First-principles data

compound & system & theory & remark & initial-state O 1s binding-energy shift (relative to its element's mean in the defect-free film) [eV] & initial-state O 1s binding-energy shift (relative to the same atom without the defect) [eV] \\
\hline
reduced-density amorphous InGaZnO4 (ρ = 4.75 g cm⁻³) & O atom (bonded to 2 Ga and 1 Zn; 2.98 Å from the defect) at an O vacancy (charge 0; the missing O was bonded to 2 In and 1 Ga; nearest metals Ga at 1.4 Å, In at 1.7 Å, In at 2.3 Å, Ga at 3.3 Å and Zn at 3.8 Å) & r2SCAN meta-GGA & not checked against measurements; a learned potential made the glass; with the core hole its sign may differ & 0.12 & -0.10 \\